MACE-MPA-0 (machine-learned potential) predicts that hexagonal VSrB4 (space group P6/mmm, No. 191) has a bulk modulus of 201 GPa. DFT (PBEsol) predicts that tetragonal ordered Hg0.25Zn0.75Se (space group P-4m2, No. 115) has a bulk modulus of 62 GPa. DFT (r2SCAN) predicts that rhombohedral YLuAsSb (space group R3m, No. 160) has a bulk modulus of 74 GPa. MACE-MPA-0 (machine-learned potential) gives Fe2AsBr (space group R3m) (remark: not the ground state; doubtful: it relaxed to a cell whose proportions differ from the given one's by over 8%) a bulk modulus of 46 GPa. PET-MAD-S 1.6 (machine-learned potential) gives rhombohedral ordered Cd0.75Mg0.25Se (space group R3m, No. 160) a bulk modulus of 48 GPa. DFT (r2SCAN) gives orthorhombic Al2Ba3Ge2 (space group Immm, No. 71) a bulk modulus of 36 GPa. rev-vdW-DF2 gives Sc2PdZn (space group Fm-3m) a bulk modulus of 98 GPa. DFT (PBEsol) predicts that La3Cu2Zn4 (space group C2/m) has a bulk modulus of 62 GPa.